Simulation summary

Crystal	Space group	System	Functional	Result
WSe2:Nb ([Nb] = 10^19 cm⁻³, growth temperature 1100 °C, anion share 0.75)	-	-	HSE06 defect energies with mass action	decimal logarithm of the hole number density per cubic centimetre 18.17; log10 concentration at the solubility limit (at./cm³) 21.03; supersaturation (μ − μ_sat) -1.20 eV
rhombohedral La2 Lu1 O6 Sc1	R3, No. 146	-	r²SCAN	bulk modulus B 134 GPa
cubic Pt2 Sc1 Ti1	Fm-3m, No. 225	(110) surface	r²SCAN+rVV10	E_surf 1.46 J/m^2
magnesium-doped GaAs containing 20 mol% GaP, with a dopant concentration of 10^19.2 cm⁻³, after growth in 10^−1.5 bar of hydrogen at 1000 °C and anion share 0.2 followed by annealing at 375 °C	-	-	VASP (PBEsol)	acceptor level above the valence band maximum 0.0240 eV; supersaturation (μ − μ_sat) -0.123 eV
Zr2Al5Sn	P4/mmm	-	r²SCAN	calculated density 4.94 g/cm^3; energy above the lowest-energy combination of other phases 55 meV per atom; atomization energy per atom 4.51 eV per atom; density of states at the Fermi level 0.21 per eV per atom
rhombohedral BiAlO3	R3c	start: r²SCAN	G₀W₀@r²SCAN	min. Eg^dir (G0W0, r2SCAN start) 4.41 eV; direct QP gap minus fundamental QP gap (G_0W_0 from r2SCAN) 0.07 eV
rhombohedral Au4 Cu1 Mg1 Zn4	R-3m, No. 166	-	r²SCAN	ΔHf -0.27 eV per atom
rhombohedral Ba1 Hg1 O2	R-3m, No. 166	-	HSE06	calculated lowest direct bandgap 4.01 eV